Simulation summary

DFT-HSE06 predicts that the orthorhombic Nb2WRuO8(010) surface (Cmmm) (10.3 Å film) (remark: doubtful: it includes the strain energy of another functional's geometry) has a surface energy of 1.10 J/m². SevenNet-0 (machine-learned potential) predicts that Si incorporated on the P sublattice in tetragonal In4N2PAs (P-42m) (1 in 4) has a substitution energy of 1.00 eV.